Computed values

| Compound | System | Functional | Remark | Coordination number of F |
|---|---|---|---|---|
| excess fluorine atom in a-Ti₃₅Al₁₅N₅₀ | averaged over supercells, most stable site in each | r2SCAN | a most stable site has a host atom moved to another place, and a lower one may have been missed; a learned potential made the glass | 2.3 |